compound  case  method  remark  ⁶⁷Zn quadrupolar coupling constant C_Q [MHz]
amorphous InGaZnO4  Zn atom (bonded to 4 O; 2.80 Å from the defect) at an O vacancy holding two H (charge +2; as one H on metal and a hydroxyl; the missing O was bonded to 3 In and 1 Zn; nearest metals Zn at 1.7 Å, In at 2.2 Å, In at 2.3 Å, In at 2.5 Å and Zn at 3.0 Å)  LAK on r²SCAN geometries  such values missed their lab check; a learned potential made the glass  23.1